Computed values

| compound | space group | case | method | substitution energy [eV] |
|---|---|---|---|---|
| ordered Sn0.25Si0.75 | #160 | substitutional aluminum on the tin site, 1 in 7 | DFT-r2SCAN | 0.1 |